| compound | system | theory | d(Ga–As) at the TS (bond formed) [angstrom] | d(C–As) at the TS (bond formed) [angstrom] | R(Ga-C) in the transition-state geometry, bond broken [angstrom] | lower bound on ν‡ (imaginary mode, absolute value) [cm^-1] |
|---|---|---|---|---|---|---|
| clean GaAs(001)-c(4×4)β | reaction Ga(C2H5)3(g) → Ga(C2H5)2* + C2H5* (dissociative adsorption) at the two atoms of one dimer (bare As and bare As), the dimer is the middle one of its block, 1.28 nm² cell | r2SCAN+rVV10 | 4.13 | 2.32 | 2.46 | 197 |